Computed values

amorphous InGaZnO4 (cooled at 3 K/ps), O atom (bonded to 1 In, 1 Ga and 1 Zn; 3.53 Å from the defect) at interstitial H (charge -1; as a hydroxyl; nearest metals Ga at 2.4 Å, Zn at 2.4 Å, In at 2.5 Å, In at 2.8 Å and Ga at 3.3 Å) by r²SCAN (remark: not checked against measurements; a learned potential made the glass; it may ionize in a larger cell; metals trap two of the electrons, and in HSE06 such forms are almost never as stable as charge +1; includes a lasting rearrangement of the glass; without the cell's charged background, about 0.2 eV higher per unit of positive charge; with the core hole its sign may differ) -> initial-state O 1s binding-energy shift (relative to its element's mean in the defect-free film) -0.45 eV, initial-state O 1s binding-energy shift (relative to the same atom without the defect) 0.03 eV